First-principles data

* decomposition of surface-bound MoF$_{4}$ to surface-bound MoF$_{3}$ and fluorine adatom on Mo(111): harmonic transition-state theory on RPBE//rev-vdW-DF2 (remark: no saddle, as the path falls straight to the products; a reactant or product has no intact minimum) base-10 logarithm of the per-site reverse rate constant in s⁻¹ at 300 °C and unit coverages 2.4
* hydrogen interstitial (H_i) in amorphous In-Ga oxide with In:Ga = 1:1, 180-atom sample no. 6: HSE06 + transition-state theory with r²SCAN prefactors (remark: a learned potential made the glass; the activation energy is too high, to judge by measurements) log D (base 10, D in cm²/s) for the +1 charge state at 100 °C -20.5, log D (base 10, D in cm²/s) for the +1 charge state at 200 °C -16.4, log D (base 10, D in cm²/s) for the +1 charge state at 300 °C -13.7, log D (base 10, D in cm²/s) for the +1 charge state at 400 °C -11.8
* heavily Sn-doped 4H-SiC (P6_3mc) with 6.25% substitution on the C sublattice (3.0×10²¹ cm⁻³), periodic array of neutral dopants, site beside 4 Si (hexagonal), at the undoped r2SCAN lattice, site symmetry 3m, no spin-orbit coupling: HSE06 on r²SCAN geometries (remark: not checked against measurements; another form is close in energy, and other methods may prefer it; the doped cell is a semimetal) theoretical mean energy of the lowest Sn p level in the gap (above the valence band edge) 1.15 eV, theoretical bottom of the lowest Sn p level in the gap (above the valence band edge) 1.07 eV, theoretical top of the lowest Sn p level in the gap (above the valence band edge) 1.22 eV, filling of the lowest Sn p level in the gap 100 %, share on Sn of the lowest Sn p level in the gap 38 %
* ScSi (Cmcm), off-center Cl on Sc's site: PBEsol + defect scattering theory (remark: not checked against measurements) isotropic average of the dilute-limit defect resistivity per at.% 49.4 μΩ cm per at.%
* Ge, N substitutional ($\mathrm{N_{Ge}}$), net spin 1 μB at charge 0 and 0 μB at charge -1, in a metastable form at charge 0: HSE06 + one-dimensional multiphonon theory (remark: from an extrapolated curve; such values missed their lab check badly, and real capture can be far faster) direct NMP hole capture cross section, 300 K, charge state -1 6.9e-14 cm², direct NMP hole capture cross section, 150 K, charge state -1 1.8e-13 cm², direct NMP hole capture cross section, 450 K, charge state -1 4e-14 cm², direct multiphonon rate coefficient for hole capture at T = 300 K into the defect with initial charge q = -1 1.3e-06 cm³/s, local Arrhenius activation energy of the cross-section for capturing a hole at charge -1, near 300 K -0.04 eV
* O dangling bond with two Hf back bonds close to the interface of amorphous HfO$_{2}$ on monolayer WSe$_{2}$, 1.6 Å into the amorphous HfO2 from interface 1: HSE06+D3(BJ) (remark: one site in one model; this method missed its lab check) A$_{iso}$(17O) of the atom with the highest spin population, q = 0 -45.6 MHz
* one added water molecule (whole or as two hydroxyls) in amorphous In-Ga-Zn oxide (In:Ga:Zn = 1:4:1), at a site beside a void where it rests at charge 0 as a whole molecule, with O bonded to In at 2.31 Å: r²SCAN (remark: a learned potential made the glass; not checked against measurements, and a related check on crystals missed; one site in one model) energy difference ΔE (two hydroxyls minus intact molecule) 0.06 eV
* clean copper (111) surface, reaction HfCp(NMe2)3 → C11H22HfN3* + H* (by C-H scission; HfCp(NMe2)3 = (cyclopentadienyl)tris(dimethylamido)hafnium) at a full inhibitor layer of aniline (bound by aniline → C6H6N* + ½ H2; 5.4 per nm²), less one molecule per cell,, 1.48 nm² cell: r²SCAN+rVV10 (remark: an unconfirmed saddle) Bader atomic charge of the Cu atom taking part in the reaction, at the transition state -0.02 e, Bader atomic charge of the C atom taking part in the reaction, at the transition state 0.55 e, Bader atomic charge of the H atom taking part in the reaction, at the transition state -0.20 e
* clean tungsten (110) surface, dicarbonyl(methylcyclopentadienyl)(nitrosyl)molybdenum adsorbed on a full inhibitor layer of acetic acid (bound by AcOH → C2H3O2* + ½ H2; 7.4 per nm²), less one molecule per cell,, 1.48 nm² cell, gas at 10 Pa: transition-state theory on rev-vdW-DF2//r²SCAN+rVV10 (remark: not checked against measurements; with estimated vibrations) log10 θ$_{eq}$ of the intact molecule at 250 °C, neglecting reactions -10.8
* gas-phase reaction CuCp(thf) → CuCp + THF, thf: tetrahydrofuran: ωB97M-V//PBE0-D3(BJ) (remark: this method missed its lab check) BDE_298 100.2 kJ mol⁻¹, ΔG$_{rxn}$ at 298 K and 1 bar 56 kJ mol⁻¹, ΔG$_{rxn}$ at 500 K and 1 bar 22 kJ mol⁻¹, ΔG$_{rxn}$ at 700 K and 1 bar -11 kJ mol⁻¹
* substitutional N at a lattice site 0.7 Å below the stepped Ir(211) surface, N relaxes off the site: rev-vdW-DF2 (remark: metastable, as the impurity lies over 1 eV lower away from the site) height of N relative to the top atomic plane of the clean surface 0.17 Å, deviation of the nitrogen atom from the regular lattice position 2.14 Å, distance from the nitrogen atom to its nearest iridium neighbor 1.85 Å, Bader net atomic charge Q(N) -0.59 e, maximum relaxation distance of any host atom 0.13 Å
* dissociative attachment of a free electron to an isolated HI molecule producing I and H⁻: CCSD(T)//ωB97X-D3(BJ) (remark: not checked against measurements) thermodynamic energy threshold E$_{thr}$ at 0 K 2.24 eV